First-principles data

transition-state theory on r2SCAN-D4//PBE0-D3(BJ) run on gas-phase reaction Si(OMe)3(O2CH) → SiH(OMe)3 + CO2 (remark: not checked against measurements) finished: log10 of the high-pressure rate constant in s⁻¹ (200 °C) = -10.4, log10 of the high-pressure rate constant in s⁻¹ (300 °C) = -6.3, log10 of the high-pressure rate constant in s⁻¹ (400 °C) = -3.4
r2SCAN run on reduced-density amorphous InGaZnO4 (ρ = 4.75 g cm⁻³), O atom (bonded to 1 Ga and 2 Zn; 2.68 Å from the defect) at an O vacancy holding one H (charge -1; as H on metal; the missing O was bonded to 3 In; nearest metals In at 1.6 Å, In at 1.9 Å, In at 2.1 Å, Zn at 3.0 Å and Zn at 3.3 Å) (remark: not checked against measurements; a learned potential made the glass; it may ionize in a larger cell; metals trap two of the electrons, and in HSE06 such forms are almost never as stable as charge +1; without the cell's charged background, about 0.2 eV higher per unit of positive charge; with the core hole its sign may differ) finished: initial-state O 1s binding-energy shift (relative to its element's mean in the defect-free film) = -0.49 eV, initial-state O 1s binding-energy shift (relative to the same atom without the defect) = -0.10 eV
r2SCAN run on 8 C atoms per nm² between two CsCl-type RhAl(110) crystals, listed from the bottom up, close-packed rows parallel (remark: an idealized interface) finished: mean Bader charge of the interlayer's C atoms = -0.82 e, shortest C-Al distance = 2.02 Å, shortest C-Rh distance = 2.01 Å
r2SCAN+rVV10 run on BuNH2 adsorbed on Co(0001), with a full layer of H in fcc hollows, coverage 1.19 per nm², intact finished: net Bader charge on the adsorbate = 0.09 e, work function change on adsorption = -1.08 eV, magnitude of the adsorbate's Hirshfeld spin moment = 0.03 μB
transition-state theory on r2SCAN+rVV10 run on OH-terminated amorphous SiO2 (4.1 OH nm⁻²), RuO4 adsorbed on a full inhibitor layer of methanesulfonic acid (bound by MeSO3H + OH* → CH3SO3* + H2O; 3.4 per nm²), 1.45 nm² cell (remark: not checked against measurements; one patch of a glass that a learned potential made; the slab has a lower form; with estimated vibrations) finished: Arrhenius activation energy of molecular desorption (250 °C) = 0.44 eV, log10 of the prefactor of molecular desorption in s⁻¹ (250 °C) = 15.4, log10 of the rate constant of molecular desorption in s⁻¹ (150 °C) = 10.1, log10 of the rate constant of molecular desorption in s⁻¹ (250 °C) = 11.1, log10 of the rate constant of molecular desorption in s⁻¹ (350 °C) = 11.8
r2SCAN-D4//ωB97X-D3(BJ) run on gas-phase dissociative ionization e⁻ + CoCl(tmeda) → CoCl⁺ + tmeda + 2 e⁻, tmeda: tetramethylethylenediamine (remark: not checked against measurements) finished: thermochemical threshold energy at 0 K = 11.04 eV
B2GP-PLYP-D3(BJ)//ωB97X-D3(BJ) run on gas-phase dissociative ionization e⁻ + La(iPr-fmd) → La⁺ + iPr-fmd + 2 e⁻, iPr-fmd: N,N'-diisopropylformamidinato (remark: not checked against measurements; a ground state's spin is unsure; an atom's spin-orbit lowering may be too small) finished: thermochemical threshold energy at 0 K = 10.32 eV
LAK + Boltzmann transport with a constant relaxation time run on Y5Ge3 (P63/mcm, no. 193), r2SCAN structure (remark: the same calculation in r2SCAN missed its lab check on Hall coefficients for a constant mean free path) finished: ordinary weak-field Hall coefficient at 295 K (negative if electron-like) (field along a) = -14.8 ×10⁻¹⁰ m³/C, ordinary weak-field Hall coefficient at 295 K (negative if electron-like) (field along c) = -17.4 ×10⁻¹⁰ m³/C, ordinary weak-field Hall coefficient at 295 K (negative if electron-like) (averaged over directions) = -15.6 ×10⁻¹⁰ m³/C
ωB97M(2)//PBE0-D3(BJ) run on the gas-phase reaction Ge(NEt2)4 → Ge(NHEt)(NEt2)3 + C2H4 (remark: not checked against measurements) finished: activation enthalpy at 298 K (one step) = 270.0 kJ/mol
HSE06-D3(BJ) on r2SCAN+rVV10 geometries run on bilayer of MoSSe (S-Mo-Se from the bottom) on MoSSe (Se-Mo-S from the bottom) midway between AbA BcB and AbA CaC stacking, sites lettered from the bottom, anions in capitals (remark: not checked against measurements; sensitive to the layer spacing, which this method didn't relax) finished: energy relative to AbA BcB stacking = 26.93 meV per unit cell
r2SCAN-D4//ωB97X-D3(BJ) run on the gas-phase dissociative ionization e⁻ + Ta(CH2Ph)Cl4 → TaCl4 + CH2Ph⁺ + 2 e⁻ (remark: not checked against measurements) finished: thermochemical threshold energy at 0 K = 9.24 eV
r2SCAN + T-matrix and Boltzmann transport run on zincblende GeSi, Pb incorporated on the Ge sublattice (Pb_Ge), ordered model, neutral, 1e20 defects/cm³, 300 K, relaxation-time approximation (remark: this method missed its lab check; the real, disordered material conducts heat much less well) finished: phonon frequency (below which 50% of the heat is carried) = 2.2 THz, phonon mean free path (below which 50% of the heat is carried) = 130 nm
ωB97M-V//ωB97X-D3(BJ) run on intermediate in the gas-phase ligand-exchange reaction WCl6 + BH3 → WHCl5 + BH2Cl, singlet, with both the old and the new bonds (remark: not checked against measurements) finished: enthalpy at 298 K relative to the separated reactants = -54.7 kJ/mol
HSE06-D3(BJ)//r2SCAN+rVV10 run on model native oxide of W: a-WO3, 4.1 OH nm⁻², reaction OH* + AcOH → OAc* + H2O (AcOH = acetic acid), 1.46 nm² cell (remark: not checked against measurements; one patch of a glass that a learned potential made) finished: reaction energy (from the separated reactants to the separated products) = -0.13 eV
RPBE//rev-vdW-DF2 run on loss of one H atom from adsorbed CH2NH2 to the surface, forming CHNH2* and H*, on Si-terminated TaSi2(10-12) (remark: not checked against measurements; the surface itself rearranges) finished: reaction energy (each species adsorbed separately) = 0.54 eV
ωB97M-V//ωB97X-D3(BJ) run on the gas-phase dissociative electron attachment e⁻ + Mo(EtCp)(CO)2 → Mo(CO)2 + EtCp⁻ (remark: not checked against measurements; a ground state's spin is unsure) finished: thermochemical threshold energy at 0 K = 2.82 eV
HSE06 on r2SCAN geometries run on amorphous In-Ga-Zn oxide (In:Ga:Zn = 4:2:3), O atom (bonded to 2 In and 1 Ga; 2.24 Å from the defect) at interstitial H (charge -1; as H on metal; nearest metals In at 1.8 Å, In at 2.0 Å, Ga at 2.1 Å, In at 2.6 Å and In at 3.5 Å) (remark: such values missed their lab check; a learned potential made the glass; usually not the lowest form at this charge) finished: quadrupole coupling C_Q of ¹⁷O = 6.07 MHz
HSE06 run on beta-Si3N4, Bi incorporated on the Si sublattice (Bi_Si) (remark: spin-orbit coupling matters here, and is left out; the host's gap may be too narrow; this method missed its lab check) finished: transition level above valence band (+1/-1) = 1.99 eV, transition level below conduction band (+1/-1) = 3.78 eV
r2SCAN run on amorphous form of In2O3, O atom (bonded to 4 In; 2.93 Å from the defect) at an O vacancy holding one H (charge -1; as H on metal; the missing O was bonded to 3 In; nearest metals In at 1.8 Å, In at 1.9 Å, In at 2.2 Å, In at 3.5 Å and In at 3.5 Å) (remark: such values missed their lab check; a learned potential made the glass; it may ionize in a larger cell; metals trap two of the electrons, and in HSE06 such forms are almost never as stable as charge +1) finished: quadrupole coupling C_Q of ¹⁷O = -1.04 MHz, field-gradient asymmetry η = 0.60
r2SCAN+rVV10 run on a 4-atom Ir cluster on monolayer h-BN, lowest heaped or upright form finished: shortest Ir-Ir distance within the cluster = 2.30 Å, shortest distance to a surface N atom = 2.22 Å, net Bader charge on the cluster = 0.02 e, net Hirshfeld spin moment on the cluster = 2.1 μB, adhesion energy against the free cluster frozen in this shape (positive if bound) = 1.73 eV
RPBE//r2SCAN+rVV10 run on 2×1 reconstruction of the clean Si(001) surface, reaction Si2H6(g) → Si2H5* + H* (dissociative adsorption) at facing atoms of two dimer rows (bare Si and bare Si), 2.36 nm² cell (remark: r2SCAN+rVV10 missed its lab check on barriers; a state with two lone dangling bonds may have a lower, spin-polarized form; the saddle may be that of another motion) finished: activation barrier (from the adsorbed state) = 0.13 eV, transition-state energy (relative to the separated reactants) = 0.26 eV, reverse barrier = 1.47 eV, overall barrier (largest rise from any state to a later one) = 0.26 eV
r2SCAN run on O interstitial in amorphous In-Ga-Zn-O (In:Ga:Zn = 3:2:1), at a site where it rests at charge 0 as a peroxide ion, with O bonded to Ga at 1.91 Å, In at 2.16 Å, and O bonded to Zn at 1.98 Å, Ga at 2.01 Å, Fermi level at the conduction band minimum, against ½O2 (remark: a learned potential made the glass; not checked against measurements, and a related check on crystals missed; one site in one model) finished: formation energy (charge 0) = 0.70 eV, formation energy (charge -2) = -0.81 eV
HSE06 on r2SCAN+rVV10 geometries run on charge-compensated Ba-doped tetragonal HfO2 (P42/nmc) with Ba on 3.12% of cation sites and vacancies on 1.56% of O sites, clamped to the polar phase's (001) plane at +2% biaxial strain, in its own lowest orientation, one quasi-random Hf31BaO63 cell (remark: not checked against measurements; the tetragonal cell is distorted, and is tetragonal only on average) finished: calculated band gap (counting any defect levels) = 5.73 eV
ωB97M(2) with measured sublimation enthalpies and rev-vdW-DF2's formation energy of the solid run on the reaction WO2Cl2(g) + 10 SiH3Cl(g) → WSi2(s) + 6 SiCl2(g) + 2 SiO(g) + 15 H2(g) (remark: the same calculation in ωB97M-V missed its lab check) finished: reaction enthalpy at 298 K = 9.15 eV